Within DFT-r2SCAN, Ba₂WInO₆ in Fm3̄m is found to have a volume per atom of 14.2 Å³ per atom.

Within rev-vdW-DF2, GeCl3 in R-3 (at 1 GPa) is found to have a volume per atom of 27.3 Å³ per atom.